CdPb₃Sn₂Te₆ [Pm] by DFT-r2SCAN => density of states within about 0.4 eV of the Fermi level 0.072 states/eV per atom
Ti2Hf2MoC5 [R-3m], Zr substituting for Hf, 1 in 8 by DFT-HSE06 => density of states within about 0.4 eV of the Fermi level 0.172 states/eV per atom
AuAsTe [C2/m] by DFT-PBEsol => theoretical band gap 0.0 eV
Ga₂Pt₄Sr [P4₂/mnm] by DFT-r2SCAN => density of states within about 0.4 eV of the Fermi level 0.361 states/eV per atom
GdFeO3-type lanthanum titanium trioxide by DFT-PBEsol => density of states within about 0.4 eV of the Fermi level 0.464 states/eV per atom
Ag2In2SeTe3 [C2], I substituting for Te (site 1 of 2), 8.33% I by PBEsol+D3 => theoretical gap between filled and empty levels 0.000 eV
Fe₁₃Sn₃ [Pm3̄m] by DFT-r2SCAN => net magnetic moment 2.1 μB per atom
C₂TaZr [P3m1], neutral Va_{C} (site 3 of 6), 36-site supercell by DFT-HSE06 => density of states within about 0.4 eV of the Fermi level 0.196 states/eV per atom